{"compound": "W(110) (clean surface)", "system": "surface W atom (bonded to 10 W, and to Mo and Cl of the adsorbate; 0.1 Å below the adsorbate-free surface's top heavy atom) beside the adsorbed product of the step MoO2Cl2 → MoOCl2* + O*, coverage 0.88 × 10¹⁴ cm⁻²", "method": "PBEsol ΔSCF on r2SCAN+rVV10 geometries", "remark": "its lab check passed, but had no case like this; the product may have lower forms", "binding energy of the W 4f7/2 photoemission line (zero at the Fermi level, calibrated using one measured line) [eV]": 31.15, "W 4f7/2 BE shift from the substrate signal [eV]": -0.24}
{"compound": "isolated neutral H–Rb atom pair", "system": "spin-polarized (unrestricted), lowest state found", "method": "scalar-relativistic r2SCAN", "S² expectation value at an internuclear distance of 0.05 Å": 0.00, "S² expectation value at an internuclear distance of 0.07 Å": 0.00, "S² expectation value at an internuclear distance of 0.1 Å": 0.00, "S² expectation value at an internuclear distance of 0.125 Å": 0.00, "S² expectation value at an internuclear distance of 0.15 Å": 0.00, "S² expectation value at an internuclear distance of 0.2 Å": 0.00}